Calculated properties

CuTa₂O₆ (P1̄, #2)
functional: DFT-HSE06
remark: not the ground state
calculated band gap E_g: 3.49 eV
measured: CuTa2O6 (phase not stated): band gap = 2.4 eV

PuBr₃ (Cmcm, #63), Cd_{Pu} center, 1 in every 6 substituted
functional: rVV10
M_tot per cell: 24 μ_B
maximum local spin moment: 4.721 μ_B